Computed values

When Ti2VRu in P4/mmm is calculated with r2SCAN meta-GGA, the magnetic moment is 0.0 μB/atom.
We ran r2SCAN meta-GGA on tetragonal Ta4FeSi in P4/mcc and found that its magnetic moment is 0.0 μB/atom.
When monoclinic Sr2EuRhO6 in P21/c is calculated with r2SCAN meta-GGA, the magnetic moment is 0.4 μB/atom.
We ran r2SCAN meta-GGA on orthorhombic GaPu3S6 in Cmc21 and found that its magnetic moment is 1.5 μB/atom.
When La6As5 in C2/m is calculated with r2SCAN+rVV10, the magnetic moment is 0.1 μB/atom.
When monoclinic CaWF5 in C2/c is calculated with r2SCAN+U, the magnetic moment is 0.0 μB/atom.
We ran r2SCAN+U on BaMn(AsO4)2 in C2/m and found that its magnetic moment is 0.0 μB/atom.
We ran r2SCAN+U on orthorhombic ScNpO3 in Pnma and found that its magnetic moment is 0.0 μB/atom.
We ran r2SCAN meta-GGA on Sc5CoAl4 in P4/mmm and found that its magnetic moment is 0.1 μB/atom.
We ran r2SCAN meta-GGA on tetragonal TiNbNi14 in P4/mmm and found that its magnetic moment is 0.3 μB/atom.
When monoclinic Rb2MgNp3O12 in C2/m is calculated with r2SCAN+U, the magnetic moment is 0.1 μB/atom.
We ran r2SCAN meta-GGA on orthorhombic V3Ru3Rh2 in Pmmm and found that its magnetic moment is 0.1 μB/atom.
When tetragonal SrLa2Bi2 in P4/mbm is calculated with r2SCAN+rVV10, the magnetic moment is 0.0 μB/atom.
When tetragonal CoPd12Cu3 in P4/mmm is calculated with r2SCAN meta-GGA, the magnetic moment is 0.3 μB/atom.
We ran r2SCAN meta-GGA on Rb2InAt6O18 in R-3 and found that its magnetic moment is 0.0 μB/atom.
When tetragonal BaLaMn2S5 in P4/mmm is calculated with r2SCAN meta-GGA, the magnetic moment is 0.0 μB/atom.
We ran r2SCAN+rVV10 on RbTlPaCl6 in P-31c and found that its magnetic moment is 0.1 μB/atom.
When Ba2MnPuO6 in Fm-3m is calculated with r2SCAN+U, the magnetic moment is 0.7 μB/atom.
We ran r2SCAN+U on orthorhombic Mn2OCl2 in Fddd and found that its magnetic moment is 0.0 μB/atom.
When Sc2TiSi2 in P4/mbm is calculated with r2SCAN meta-GGA, the magnetic moment is 0.0 μB/atom.
When tetragonal Ti5TaCo4 in P4/mmm is calculated with r2SCAN meta-GGA, the magnetic moment is 0.3 μB/atom.
We ran r2SCAN+rVV10 on Cs2EuAt4 in I4/mmm and found that its magnetic moment is 0.0 μB/atom.
We ran r2SCAN meta-GGA on trigonal KPdCr2O8 in P-3 and found that its magnetic moment is 0.0 μB/atom.
When monoclinic Bi2CuO3(SO4) in C2/c is calculated with r2SCAN+U, the magnetic moment is 0.0 μB/atom.
When W2Fe5AlB2 in P4/mbm is calculated with r2SCAN meta-GGA, the magnetic moment is 0.0 μB/atom.
When Ti7Ni6 in R-3m is calculated with r2SCAN meta-GGA, the magnetic moment is 0.2 μB/atom.
We ran r2SCAN meta-GGA on HfZrCoAs in P21/m and found that its magnetic moment is 0.0 μB/atom.
We ran r2SCAN+U on triclinic CoTa3(PO4)6 in P1 and found that its magnetic moment is 0.1 μB/atom.
We ran r2SCAN meta-GGA on orthorhombic BaSn2F11 in Cmmm and found that its magnetic moment is 0.1 μB/atom.
We ran r2SCAN meta-GGA on tetragonal BaCoNiGe2 in I-4m2 and found that its magnetic moment is 0.0 μB/atom.
We ran r2SCAN meta-GGA on orthorhombic YCo2Ga5 in Immm and found that its magnetic moment is 0.0 μB/atom.
When YCoSb2 in P4/nmm is calculated with r2SCAN meta-GGA, the magnetic moment is 0.0 μB/atom.